Calculated properties

Crystal  System  Theory  Remark  Result
bare Ru(0001)  reaction Ru(tmm)(CO)3 → C7H5O3Ru* + H* (by C-H scission; Ru(tmm)(CO)3 = tricarbonyl(trimethylenemethane)ruthenium) at a full inhibitor layer of acetylacetone (enol) (bound by Hacac → C5H7O2* + ½ H2; 2.5 per nm²), less one molecule per cell,, 1.57 nm² cell  r²SCAN+rVV10  not checked against measurements; the top may be a constrained point on the way into the layer  apparent barrier (transition state vs. separated reactants) -0.68 eV; ΔE_TS = E_TS(with inhibitor) − E_TS(without inhibitor), best site on each surface 2.95 eV
amorphous SiO2 with 4.1 F per nm²  etch step (*O)2SiF2 + HF(g) + HF(g) → (*O)SiF3 + *OH + HF(g) (HF breaking the Si-O back bond, with a second HF as the proton's relay), at the Si that starts bonded to F at 1.56, F at 1.58, O at 1.60 and O at 1.61 Å, whose 1.61 Å bond breaks, 1.45 nm² cell  HSE06-D3(BJ)//r²SCAN+rVV10 with a ωB97M-V cluster correction  r2SCAN+rVV10 missed its lab check on barriers; one patch of a glass that a learned potential made; one site of one small amorphous model; the surface is metastable, as it has a lower form  E(TS) − E(separated reactants) 0.17 eV; reverse barrier height measured from the adsorbed product state 0.97 eV
clean W(110) surface  reaction [C2H3O2]* + HfCl4 → Cl* + [C2H3O2]HfCl3* at a full inhibitor layer of acetic acid (bound by AcOH → C2H3O2* + ½ H2; 7.4 per nm²), 1.48 nm² of surface per supercell  optB88-vdW//r²SCAN+rVV10  not checked against measurements; an unconfirmed saddle  apparent barrier (transition state vs. separated reactants) 1.96 eV; surface reaction barrier starting from the adsorbed state 2.96 eV
NH₂/NH-terminated amorphous Si₃N₄ (4.3 NH₂/nm², 4.3 NH/nm²)  reaction [CHO2]* + Ru(EtCp)2 → EtCp* + [CHO2]Ru(EtCp) (Ru(EtCp)2 = bis(ethylcyclopentadienyl)ruthenium) at a full inhibitor layer of HCOOH (bound by HCOOH + NH2* → CHO2* + NH3; 4.3 per nm²), 1.16 nm² of surface per supercell  optB88-vdW//r²SCAN+rVV10  not checked against measurements; a higher saddle may lie on the way; from a constrained structure, not a true saddle; its edge-sharing tetrahedra may be unusually reactive; one patch of a glass that a learned potential made; the slab has a lower form  apparent barrier (transition state vs. separated reactants) 2.87 eV; surface reaction barrier starting from the adsorbed state 4.19 eV